Computed values

tetragonal BTO, molybdenum at an interstitial site | HSE06 (remark: the perfect host is probably unstable at 0 K; a lower state may be missing; less sure for a partly filled d or f shell; the host's gap is unsure; this method missed its lab check) | transition level below conduction band (+1/0): 0.06 eV
hydrogen interstitial (H_i) in amorphous In-Sn oxide with In:Sn = 5:1, average over samples | DD-PBE0 (remark: a learned potential made the glass; not checked against measurements) | transition level below conduction band (+1/-1, between each charge's most stable site, counting only the hydride at -1): -1.19 eV
3R-molybdenum disulphide (#160), molybdenum-site sodium | DD-RSH-CAM (remark: a charge may not be stable) | transition level below conduction band (-2/-3): 0.08 eV
amorphous gallium zinc oxide (5:1 Ga:Zn) with one O replaced by F, in place of an O atom that had two Ga neighbors at 1.81 and 1.92 Å and one Zn neighbor at 2.02 Å | r²SCAN (remark: a learned potential made the glass; not checked against measurements; one site in one model; the ion has left its site, so it's more like an interstitial near a neutral vacancy) | transition level below conduction band (+1/-1): -0.61 eV